{"formula": "gold monosulfide (AuS)", "sg": "C2/m", "xc": "HSE06 with spin-orbit coupling", "E_inv (HSE06, negative for inverted bands) [eV]": 1.78, "SOC-included electronic gap at the HSE06 level [eV]": 0.55, "HSE06 topologically non-trivial gap [eV]": 0.00}
{"formula": "PbSe", "sg": "Cmcm", "xc": "HSE06 with spin-orbit coupling", "E_inv (HSE06, negative for inverted bands) [eV]": 1.84, "SOC-included electronic gap at the HSE06 level [eV]": 0.77}
{"formula": "RbAuO2", "sg": "Cmcm", "xc": "HSE06 with spin-orbit coupling", "E_inv (HSE06, negative for inverted bands) [eV]": 3.94, "SOC-included electronic gap at the HSE06 level [eV]": 3.32, "HSE06 topologically non-trivial gap [eV]": 0.00}
{"formula": "SnAg2Ba2", "sg": "C2/c", "xc": "HSE06 with spin-orbit coupling", "E_inv (HSE06, negative for inverted bands) [eV]": -0.19, "SOC-included electronic gap at the HSE06 level [eV]": 0.00, "HSE06 topologically non-trivial gap [eV]": 0.00}